Calculated properties

Au2CuPbSe4 in I-42m by PET-OMat-S (machine-learned potential) (remark: without LO-TO splitting) => highest phonon wavenumber at q = 0 (without LO–TO splitting) 185 1/cm
Au11Mn3 in C2/m by MS-PBEl (remark: doubtful: it includes the strain energy of another functional's geometry) => enthalpy of formation -0.2 eV/atom
Ag5Sc in C2/m, -1% equibiaxial strain in (010) by DFT-PBEsol => density of states within about 0.2 eV of the Fermi energy 0.447 states/eV per atom, strain energy 0.761 meV per atom, mean in-plane stress σ∥ (positive = tensile) -0.799 GPa
AuBGeS4 in I-4 by DFT-HSE06 => atomic volume 20 Å^3/atom
AmO2 in Fm-3m by LDA+U => magnetization M 1.7 Bohr magnetons per atom
As2S2Se in R-3m, +1.5% biaxial strain in the (0001) plane by rev-vdW-DF2 => effective mass of electrons 0.16 m_0
LiPtVZn in F-43m by DFT (LDA) => G_Hill 74.99 GPa, Hill Young's modulus EH 196.2 GPa, elastic stiffness coefficient c11 215.4 GPa, elastic stiffness coefficient c12 147.7 GPa, elastic stiffness coefficient c44 126.8 GPa, Poisson's ratio (Voigt–Reuss–Hill average) 0.308
HfO6Ta3 in R-3 by DFT-PBEsol => hole effective mass mh* harmonically averaged over directions 2.659 m_0
Au3InSn2 in P6/mmm by DFT-HSE06 (remark: doubtful: it includes the strain energy of another functional's geometry) => enthalpy of formation 0.0 eV/atom
Sn4SeS3Te4 in Cm by mBEEF => calculated bandgap 0.0 eV
Cl5Ge2H6SeTa in Cmc2_1 by rVV10 (remark: without LO-TO splitting) => highest phonon wavenumber at q = 0 (without LO–TO splitting) 2137 1/cm
CdGeRb2Te4 in I-42m by DFT-HSE06 => atomic volume 37 Å^3/atom
FeO6Sb2 in P-31m by DFT-PBEsol => mass per unit volume 6.258 g/cm^3, mean distance to the closest neighbouring atom 2.032 angstrom, length of lattice vector a 5.216 angstrom, unit-cell edge length c 4.452 angstrom, average Fe-site bond length (6 nearest neighbors) 2.137 angstrom
AlGa2Pt2Sc in P-3m1 by HSEsol => density of states within about 0.2 eV of the Fermi energy 0.311 states/eV per atom
In5Sn2 in C2/m, under uniaxial strain of +1.5% in the [100] direction by DFT-PBEsol => atomic volume 26 Å^3/atom
Mg4SSeTe2 in P1 by evGW@r2SCAN => calculated bandgap 3.7 eV